Calculations on CoSi2 (fluorite, C1), Σ11 (113)[1-10] symmetric tilt GB, Co on Si site (substituting on the most compressed Si site, one antisite atom per 0.94 nm²) with r2SCAN (remark: not checked against measurements) yield an energy of the segregated solute minus that of the solute on a substitutional site in bulk CoSi2 of -0.90 eV.